First-principles data

formula, case, functional, length of the newly formed C-Ga bond in the product [Å]
GaF3(01-12) at its fivefold site, "ligand transfer F* + Zn(CH3)2 → CH3* + ZnF(CH3), which hands CH3 to a top Ga atom (originally bonded to 5 F), 2.01 nm² cell", r2SCAN+rVV10, 1.94